Crystal	Case	Method	Remark	Change in adsorption energy from the clean surface (positive if weaker) [eV]
AlH(CH3)2 adsorbed on Al/Ni-terminated NiAl(110) precovered with 2.4 dmap per nm²	1.64 nm² cell, dmap: 1-dimethylamino-2-propoxide	RPBE//rev-vdW-DF2	the same calculation in rev-vdW-DF2 missed its lab check on clean surfaces; the layer rearranges into a higher form than its reference, and a lower one may exist; an adsorbed state may be short-lived; the layer has a lower arrangement that the search missed; the clean surface's cell may differ in width; it binds differently on the clean surface	0.58